compound  method  remark  result
monoclinic InGa3N4(010) [wurtzite (11-20)]/tetragonal Ba2ZrS4(001) heterointerface  r2SCAN+rVV10 with HSE06 band edges  -  valence band offset of InGa3N4 with respect to Ba2ZrS4 -0.0123 eV; conduction band offset of InGa3N4 with respect to Ba2ZrS4 0.813 eV
hexagonal BN(0001)/orthorhombic AlGaN2(010) [wurtzite (10-10)] heterointerface  r2SCAN+rVV10 with HSE06 band edges  -  valence band offset of BN with respect to AlGaN2 0.346 eV; conduction band offset of BN with respect to AlGaN2 1.47 eV
cubic NaI(100)/trigonal Te(10-10) heterointerface  r2SCAN+rVV10 with HSE06 band edges  -  valence band offset of NaI with respect to Te -1.48 eV; conduction band offset of NaI with respect to Te 2.57 eV
tetragonal Pb2ZrTiO6(110) [perovskite (100)]/tetragonal BaTe3(001) heterointerface  r2SCAN+rVV10 with HSE06 band edges  -  valence band offset of Pb2ZrTiO6 with respect to BaTe3 0.622 eV
trigonal HfS2(0001)/tetragonal PtS(100) heterointerface  r2SCAN+rVV10 with HSE06 band edges  -  valence band offset of HfS2 with respect to PtS -1.01 eV; conduction band offset of HfS2 with respect to PtS -0.726 eV
F-43m AlAs(110) on P42/ncm AuI(001)  r2SCAN+rVV10 with HSE06 band edges  -  valence band offset of AlAs with respect to AuI -0.456 eV; conduction band offset of AlAs with respect to AuI -0.578 eV
I4/mmm Sr4P2O(001) on Fm-3m SrSe(100)  r2SCAN+rVV10 with HSE06 band edges  -  valence band offset of Sr4P2O with respect to SrSe 0.659 eV; conduction band offset of Sr4P2O with respect to SrSe -0.376 eV
cubic ZrCoBi(110)/tetragonal AgGaSe2(101) heterointerface  r2SCAN+rVV10 with HSE06 band edges  -  valence band offset of ZrCoBi with respect to AgGaSe2 0.502 eV; conduction band offset of ZrCoBi with respect to AgGaSe2 0.408 eV
monoclinic MgV2O6(10-1)/monoclinic Y2SiO5(20-1) heterointerface  r2SCAN+rVV10 with HSE06 band edges  -  valence band offset of MgV2O6 with respect to Y2SiO5 -0.402 eV; conduction band offset of MgV2O6 with respect to Y2SiO5 -2.98 eV
orthorhombic LaAsTe(001)/SiC(110) [F-43m] heterointerface, coincidence cell 2  r2SCAN+rVV10 with HSE06 band edges  -  valence band offset of LaAsTe with respect to SiC 1.62 eV; conduction band offset of LaAsTe with respect to SiC -0.144 eV
GaSe(0001) [P-6m2]/cubic BaO(100) heterointerface  r2SCAN+rVV10 with HSE06 band edges  -  valence band offset of GaSe with respect to BaO -0.717 eV; conduction band offset of GaSe with respect to BaO -2.16 eV
rhombohedral Ba3Nb2O8(0001)/cubic Rb2O(111) heterointerface, coincidence cell 2  r2SCAN+rVV10 with HSE06 band edges  -  valence band offset of Ba3Nb2O8 with respect to Rb2O -2.52 eV; conduction band offset of Ba3Nb2O8 with respect to Rb2O 0.924 eV
orthorhombic LaYO3(001)/cubic ErNiSb(110) heterointerface  r2SCAN+rVV10 with HSE06 band edges  4f levels left out  valence band offset of LaYO3 with respect to ErNiSb -2.86 eV; conduction band offset of LaYO3 with respect to ErNiSb 3.09 eV
hexagonal MgTe(10-10)/monoclinic MgGeO3(110) heterointerface  r2SCAN+rVV10 with HSE06 band edges  -  valence band offset of MgTe with respect to MgGeO3 3.00 eV; conduction band offset of MgTe with respect to MgGeO3 1.53 eV
tetragonal CaHI(001)/rhombohedral CaSnO3(10-14) heterointerface, coincidence cell 2  r2SCAN+rVV10 with HSE06 band edges  -  valence band offset of CaHI with respect to CaSnO3 1.03 eV; conduction band offset of CaHI with respect to CaSnO3 0.139 eV
I41/amd YPO4(110) on P21/m TiS3(001)  r2SCAN+rVV10 with HSE06 band edges  -  valence band offset of YPO4 with respect to TiS3 -2.53 eV; conduction band offset of YPO4 with respect to TiS3 4.25 eV
cubic GaSb(110)/hexagonal MoTe2(0001) heterointerface  r2SCAN+rVV10 with HSE06 band edges  -  valence band offset of GaSb with respect to MoTe2 0.518 eV; conduction band offset of GaSb with respect to MoTe2 -0.0764 eV
F-43m SiGe(110) on Fm-3m CaS(100), fit 2  r2SCAN+rVV10 with HSE06 band edges  -  valence band offset of SiGe with respect to CaS 2.39 eV; conduction band offset of SiGe with respect to CaS 0.00611 eV
P42/mbc PdSe(001) on P4/nmm CaHI(001), fit 2  r2SCAN+rVV10 with HSE06 band edges  -  valence band offset of PdSe with respect to CaHI 1.46 eV; conduction band offset of PdSe with respect to CaHI -1.55 eV
cubic SiC2N4(111)/orthorhombic RuAl2(001) heterointerface  r2SCAN+rVV10 with HSE06 band edges  -  valence band offset of SiC2N4 with respect to RuAl2 -3.07 eV; conduction band offset of SiC2N4 with respect to RuAl2 1.90 eV
tetragonal MgAs4(100)/rhombohedral BaTiO3(11-20) heterointerface  r2SCAN+rVV10 with HSE06 band edges  -  valence band offset of MgAs4 with respect to BaTiO3 2.35 eV; conduction band offset of MgAs4 with respect to BaTiO3 0.0835 eV
orthorhombic Cu2MgSiSe4(010)/hexagonal ZnS(10-10) [4H polytype] heterointerface  r2SCAN+rVV10 with HSE06 band edges  -  valence band offset of Cu2MgSiSe4 with respect to ZnS 0.974 eV; conduction band offset of Cu2MgSiSe4 with respect to ZnS -0.351 eV
rhombohedral RbLuS2(0001)/orthorhombic Bi2O2S(021) heterointerface  r2SCAN+rVV10 with HSE06 band edges  -  valence band offset of RbLuS2 with respect to Bi2O2S 1.25 eV; conduction band offset of RbLuS2 with respect to Bi2O2S 3.15 eV
F-43m BN(110) on Cmc21 Ge2ON2(110)  r2SCAN+rVV10 with HSE06 band edges  -  valence band offset of BN with respect to Ge2ON2 0.0720 eV; conduction band offset of BN with respect to Ge2ON2 1.41 eV